We ran r2SCAN on the (110) surface of KYb(BH4)4 [C2/c] (ending in half a plane of K over 4 H, from the bulk band edges) and found that its CBM depth below vacuum is 6.37 eV.
We ran r2SCAN+rVV10 on the triclinic Cl8O3P2Sn(001) surface [#2] (top layer half a layer of Cl, then half a layer of Cl and P, from the bulk band edges) and found that its CBM depth below vacuum is 3.48 eV.
When the tetragonal ordered Mg0.5Cd0.25Zn0.25Se(001) surface [#121] (top layer half a layer of Mg, then 2 Se, from the bulk band edges) is calculated with HSE06, the CBM depth below vacuum is 5.02 eV.
When the orthorhombic La3NbO7(101) surface [#63] (top layer half a layer of O, then O and O, from the bulk band edges) is calculated with HSE06, the CBM depth below vacuum is 2.30 eV.
We ran r2SCAN on the half-Heusler RhSbTi(111) surface (top layer Ti, then Rh, from the bulk band edges) and found that its CBM depth below vacuum is 2.94 eV.
We ran r2SCAN+U on the monoclinic Ca2CrNbO6(010) surface [#14] (top layer 2 O, then Ca, from the bulk band edges) and found that its CBM depth below vacuum is 3.36 eV.
When the monoclinic BiS6Sb3(100) surface [#11] (top layer Sb, then 2 S, Sb and S, from the bulk band edges) is calculated with r2SCAN+rVV10, the CBM depth below vacuum is 4.20 eV.
When the (110) surface of CoSbS [P213] (ending in CoSbS over Co, from the bulk band edges) is calculated with r2SCAN, the CBM depth below vacuum is 4.65 eV.